First-principles data

compound & space group & method & computed band gap [eV] \\
\hline
Al2SrP2 & P6_3/mmc & HSE06 & 0.68 \\
Sn2GaY & I4/mmm & r²SCAN & 0.00 \\
Li8Ce7Ge10 & Cmmm & r²SCAN & 0.00 \\
Co2Eu2GeC & Immm & HSE06 & 0.00 \\